1. RuCoGa2 (Fm-3m), (110) surface, 6.2 Å film: r2SCAN (remark: doubtful) magnetic moment 0.32 μB/atom